Calculated properties

r²SCAN+rVV10 predicts that a free-standing (101) film of 8 cation layers cut from polar orthorhombic (Pca21) Hf0.5Zr0.5O2 (polar axis c, Hf and Zr in alternate planes, with 3 NH3 taken up on each face per 37 Å² cell) (remark: not checked against measurements; it may have no barrier to the lower form; only metastable) has a cation Bader charge averaged over cation layer 7 (layer 1 at the positive polar face) of 2.66 e and a cation Bader charge averaged over cation layer 8 (layer 1 at the positive polar face) of 2.63 e.